First-principles data

formula	symmetry	system	functional	density of states within about 0.2 eV of the Fermi energy [states/eV per atom]
In2Ga2Sb3As	P3m1	biaxially strained by -1.5% in the (0001) plane	r2SCAN+rVV10	0.061